First-principles data

Compound & Space group & System & Theory & Result \\
\hline
ZnTe & F-43m & +2.4% uniaxial strain along [001], other dimensions held & PET-OMat-S (machine-learned potential) & strain energy per atom 2.985 meV/atom; stress along the uniaxial loading direction (positive for tension) 1.330 GPa \\
BaCoCuP$_{2}$ & I$\bar{4}$m2, tetragonal & - & vdW-DF2 & electronic density of states near the Fermi level (within about 0.2 eV) 0.872 states/eV per atom \\
GaAl$_{3}$AsSb$_{3}$ & Amm2, orthorhombic & at a pressure of 2 GPa & DFT-HSE06 & cell length a 4.235 Å; lattice constant b 8.469 Å; cell length c 11.96 Å; density 4.575 g/cm³; mean nearest-neighbour distance 2.548 Å; shortest Sb nearest-neighbour distance 2.599 Å \\
Li$_{2}$MgHgF$_{6}$ & R3, rhombohedral & +2% uniaxial deformation along [0001] & vdW-DF3-opt1 & calculated VBM–CBM gap 2.86 eV \\
In$_{4}$Sb$_{3}$P & Cm, monoclinic & - & BEEF-vdW & lowest optical phonon frequency at Γ (imaginary shown as negative) 25.50 cm-1 \\
La$_{3}$Y$_{3}$Zn$_{3}$AlTl$_{2}$ & Imm2, orthorhombic & - & DFT-r2SCAN & volume per atom 26.6 Å3/atom \\
alpha′-Ag3In & Pm-3m & -0.5% uniaxial strain along [111] & PET-OMAD-S (machine-learned potential) & strain energy per atom 0.127 meV/atom; stress along the uniaxial loading direction (positive for tension) -0.426 GPa \\
Al2 Ga1 In1 N4 & Cm, monoclinic & - & DFT (LDA) & calculated minimum direct band gap 1.752 eV \\
LaZrCo$_{2}$Si$_{2}$ & P$\bar{3}$m1, trigonal & - & HSE12s+SOC & calculated VBM–CBM gap 0.00 eV \\
AuGaSeS & C2 & - & rVV10 & ΔE$_{mix}$ vs. I$\bar{4}$2m AuGaSe$_{2}$ and I$\bar{4}$2m AuGaS$_{2}$ -3.007 meV/atom \\
Mo$_{2}$CoB$_{2}$ & Immm, orthorhombic & -0.5% (001) biaxial strain & HISS & volume per atom 9.8 Å3/atom \\
Sc4SeS3Cl4 & Fmm2 & - & rVV10 & bulk modulus 34 GPa \\